Computed values

| crystal | symmetry | case | method | result |
|---|---|---|---|---|
| SrZn2GaGe | Fmm2 | - | vdW-DF3-opt2 | average volume per atom 20 A^3/atom |
| Al2Tl2SSe3 | No. 156 | (0001) in-plane biaxial strain of -3% | GW (G₀W₀@HSE06) | calculated E_gap 0.5 eV |